According to HSE06 on r²SCAN geometries, an O atom (bonded to 3 In and 1 Ga at 1.90 to 2.56 Å) in a-InGaZnO4 (cooling rate 270 K/ps) (defect-free quenched configuration #2) (remark: such values missed their lab check; a learned potential made the glass) has a quadrupole coupling C_Q of ¹⁷O of 3.73 MHz.